Calculated properties

Q: What does LAK give for InAl3N4 [No. 221] (remark: doubtful: it includes the strain energy of another functional's geometry)?
A: The energy of mixing from AlN and InN in the Fm-3m structure is 311.8 meV/atom.

Q: What does GGA-PBEsol give for In3AlN4 [No. 221] (remark: doubtful: the cell and its end members may not have kept one structure)?
A: The energy of mixing from AlN and InN in the Fm-3m structure is 185.3 meV/atom.

Task: estimate the PBE+D3 result for AlInN2 [P4/mmm].
Answer: energy of mixing from AlN and InN in the Fm-3m structure 303.4 meV/atom